First-principles data

crystal	symmetry	functional	wavenumber of the lowest-lying optical phonon at the Brillouin zone centre (negative if imaginary) [cm⁻¹]
tetragonal RuIrGeTi	P4mm, no. 99	PBEsol	92.95